Within hybrid DFT (HSE06), Zn replacing Y ($\mathrm{Zn_{Y}}$) in cubic Y$_2$O$_3$ (charge +1, spin 1, on the Y site with 6 O at a mean 2.28 Å, about C2 symmetry, nucleus: Zn with 4 O at 2.00 to 2.17 Å, part of the defect, 2.8 Å from the atom with the most spin) (remark: a lower, rearranged state exists; the isotropic part lacks core polarization) is found to have a ⁶⁷Zn A-tensor principal value closest to zero of -11.5 MHz, an intermediate-magnitude principal value of the ⁶⁷Zn hyperfine tensor of -12.1 MHz and a largest-magnitude principal value of the ⁶⁷Zn hyperfine tensor of -12.8 MHz.